Simulation summary

We ran r2SCAN meta-GGA on Rb3Pa2H2O5 (space group I4/mmm) and found that its V$_{zz}$ at the H nucleus is 0.25 ×10²¹ V/m², its η of the EFG at H is 0.00, its magnitude of e²qQ/h at the H site is 0.017 MHz and its highest NQR transition frequency for H is 0.013 MHz. We ran r2SCAN meta-GGA on Zr5CBi3 (space group P63/mcm) and found that its V$_{zz}$ at the C nucleus is -0.74 ×10²¹ V/m², its η of the EFG at C is 0.00, its V$_{zz}$ at the Bi nucleus is -34.9 ×10²¹ V/m², its η of the EFG at Bi is 0.73, its magnitude of e²qQ/h at the Bi site is 356 MHz and its highest NQR transition frequency for Bi is 56.7 MHz. We ran r2SCAN meta-GGA on trirutile-type Li$_{2}$GeF$_{6}$ and found that its V$_{zz}$ at the Li nucleus is 0.05 ×10²¹ V/m², its η of the EFG at Li is 0.41, its magnitude of e²qQ/h at the Li site is 0.048 MHz, its highest NQR transition frequency for Li is 0.025 MHz, its V$_{zz}$ at the Ge nucleus is -1.43 ×10²¹ V/m² and its η of the EFG at Ge is 0.07. We ran r2SCAN+rVV10 on C$_{16}$H$_{16}$BFeP (space group P-1) and found that its V$_{zz}$ at the Fe nucleus is 9.42 ×10²¹ V/m², its η of the EFG at Fe is 0.13, its V$_{zz}$ at the B nucleus is 1.18 ×10²¹ V/m², its η of the EFG at B is 0.05, its magnitude of e²qQ/h at the B site is 1.16 MHz and its highest NQR transition frequency for B is 0.581 MHz. When the silver cobalt iridium oxide AgCoIrO$_{6}$ (space group P-31c) is calculated with r2SCAN+U, the V$_{zz}$ at the O nucleus is -7.29 ×10²¹ V/m², the η of the EFG at O is 0.66, the magnitude of e²qQ/h at the O site is 4.51 MHz and the highest NQR transition frequency for O is 1.26 MHz. When the cesium potassium scandium fluoride CsK$_{2}$ScF$_{6}$ (space group P2$_{1}$/c) is calculated with r2SCAN meta-GGA, the V$_{zz}$ at the Cs nucleus is -13.5 ×10²¹ V/m², the η of the EFG at Cs is 0.53, the magnitude of e²qQ/h at the Cs site is 1.12 MHz, the highest NQR transition frequency for Cs is 0.234 MHz, the V$_{zz}$ at the K nucleus is -1.85 ×10²¹ V/m² and the η of the EFG at K is 0.78. When intermetallic YMgAg$_{4}$Al$_{2}$ (space group R-3m) is calculated with r2SCAN meta-GGA, the V$_{zz}$ at the Y nucleus is -2.12 ×10²¹ V/m², the η of the EFG at Y is 0.00, the V$_{zz}$ at the Mg nucleus is 0.19 ×10²¹ V/m², the η of the EFG at Mg is 0.00, the magnitude of e²qQ/h at the Mg site is 0.930 MHz and the highest NQR transition frequency for Mg is 0.279 MHz. When intermetallic YPtAg$_{2}$ (space group I4/mmm) is calculated with r2SCAN meta-GGA, the V$_{zz}$ at the Y nucleus is 2.96 ×10²¹ V/m², the η of the EFG at Y is 0.00, the V$_{zz}$ at the Ag nucleus is -0.80 ×10²¹ V/m² and the η of the EFG at Ag is 0.00. When the lanthanum manganese copper carbide LaMnCuC (space group P4/nmm) is calculated with r2SCAN meta-GGA, the V$_{zz}$ at the La nucleus is -15.0 ×10²¹ V/m², the η of the EFG at La is 0.00, the magnitude of e²qQ/h at the La site is 74.6 MHz, the highest NQR transition frequency for La is 16.0 MHz, the V$_{zz}$ at the Mn nucleus is 4.08 ×10²¹ V/m² and the η of the EFG at Mn is 0.00. When Y2Pd2Sn (space group C2/c) is calculated with r2SCAN meta-GGA, the V$_{zz}$ at the Y nucleus is 3.43 ×10²¹ V/m², the η of the EFG at Y is 0.15, the V$_{zz}$ at the Pd nucleus is 16.9 ×10²¹ V/m², the η of the EFG at Pd is 0.03, the magnitude of e²qQ/h at the Pd site is 270 MHz and the highest NQR transition frequency for Pd is 81.0 MHz. We ran r2SCAN meta-GGA on In2Ga5 (space group C2/m) and found that its V$_{zz}$ at the In nucleus is 8.01 ×10²¹ V/m², its η of the EFG at In is 0.50, its magnitude of e²qQ/h at the In site is 150 MHz and its highest NQR transition frequency for In is 24.4 MHz. When K3FeAs2O6 (space group P-3m1) is calculated with r2SCAN+U, the V$_{zz}$ at the O nucleus is 11.7 ×10²¹ V/m², the η of the EFG at O is 0.03, the magnitude of e²qQ/h at the O site is 7.26 MHz and the highest NQR transition frequency for O is 2.18 MHz.